First-principles data

Crystal, Case, Theory, Remark, Bader charge on C in the ground state [e], "Final-state Bader charge of C, including the core-hole charge [e]"
α-cristobalite-type SiO₂(101) with 4.9 CH₃/nm² attached to surface silicon atoms, "surface C atom (bonded to 3 H, and to Cl of the adsorbate; 1.5 Å above the adsorbate-free surface's top heavy atom) beside reacted Cl2 (split into CH3Cl (with CH3 from the slab, with no bond to the surface) and Cl (on Si)), coverage 0.61 per nm²", r2SCAN on r2SCAN+rVV10 geometries, other products may be lower, 0.08, -0.91